Calculated properties

reaction Al(CH3)2Cl* → Al(CH3)2* + Cl* on Al-terminated θ-CuAl2(001) precovered with 2.2 acac per nm², 1.83 nm² cell, acac: acetylacetonate
functional: harmonic transition-state theory on RPBE//rev-vdW-DF2
remark: the layer has a lower arrangement that the search missed; the saddle has no imaginary mode on a rigid slab; the surface itself rearranges; any barrier to entering the layer is left out; may be too fast, as any rise to the separated fragments isn't counted
log10(sr) at 300 °C, with sr the reactive sticking coefficient without blocking by the layer: -16.6

monoclinic hafnium oxide (space group P21/c, monoclinic), substitutional Li impurity at the Hf site (Li_Hf)
functional: DFT-HSE06
most positive stable charge state: 1 e
lowest stable charge state q: -3 e

In-Ga-Zn oxide (amorphous, 2:1:3 metal atomic ratio), O atom (bonded to 3 In and 1 Zn; to 2 In and 2 Zn without the defect; 2.79 Å from the defect) at an O vacancy holding one H (charge -1; as H on metal; the missing O was bonded to 1 In, 2 Ga and 1 Zn; nearest metals Ga at 1.3 Å, In at 1.7 Å, Zn at 2.7 Å, Ga at 3.1 Å and Zn at 3.3 Å)
functional: DFT-r2SCAN
remark: not checked against measurements; a learned potential made the glass; metals trap two of the electrons, and in HSE06 such forms are almost never as stable as charge +1; without the cell's charged background, about 0.2 eV higher per unit of positive charge; with the core hole its sign may differ
initial-state oxygen 1s core-electron binding energy minus its mean value in the film without defects: -0.25 eV
change in the atom's initial-state O 1s binding energy on introducing the defect: 0.11 eV

P42/mnm phase of SnO2 containing 1.1×10²¹ niobium atoms per cm³ in place of 4.17% of its tin atoms, non-SOC calculation, ordered array of neutral impurities, host at its undoped r2SCAN lattice constants
functional: DFT-r2SCAN
remark: not checked against measurements; dopant states pin the Fermi level, so the carrier count is an estimate
Fermi energy measured from the bottom of the conduction band for rigid filling of the undoped host bands with as many electrons: 0.664 eV
DOS at the Fermi level in the rigid-band approximation (undoped host, same electron density): 8.9e+20 per eV per cm³

Si-doped wurtzite AlN with Si on 6.25% of cation sites and charge-compensating vacancies on 2.08% of cation sites, (0001) film, in-plane biaxial strain -2%, a single quasi-random Al44Si3N48 configuration
functional: DFT-r2SCAN
remark: the same calculation in r2SCAN+rVV10 missed its lab check
thickness coupling coefficient kt²: 3.6 %

4H-silicon carbide, F–P complex (F_C–P_C), 4H polytype, +2 charge state, C site with 4 Si neighbors at 1.89 Å
functional: DFT-r2SCAN
remark: such values missed their lab check; the frozen core may make Si's shifts 10 to 20% too large
initial-state ΔBE(Si 2p) vs. defect-free crystal (single atom at r = 3.7 Å from defect center): 0.75 eV
initial-state ΔBE(Si 2p) vs. defect-free crystal (single atom at r = 4.2 Å from defect center): 0.72 eV

MoHCp adsorbed on Mo(321)
functional: rev-vdW-DF2
shortest Mo-Mo bond length at the adsorbate/surface interface: 2.48 Å
closest C(ads)–Mo(surf) contact: 2.25 Å
closest H(ads)–Mo(surf) contact: 1.88 Å
length of the longest Mo-C bond within the adsorbed species: 2.54 Å
longest intra-adsorbate C-C bond length: 1.54 Å
intra-adsorbate Mo–H bond length: 1.92 Å

aqueous-phase silicon–nitrogen bond hydrolysis assisted by H2SO4 in silicon nitride modeled as the Si(NHSiH3)2F-NHSiH3 cluster, associative mechanism, 3 additional explicit waters, preformed etchant complex at 1 mol/L
functional: r2SCAN-D4/SMD//B3LYP-D4
remark: this method missed its lab check
free-energy change at 25 °C on going from the separated reactants to the sixth transition state (cleavage of the Si-N bond): 19.0 kJ/mol
Gibbs energy ΔG of the post-reactive complex relative to the reactants at infinite separation (25 °C): -44.8 kJ/mol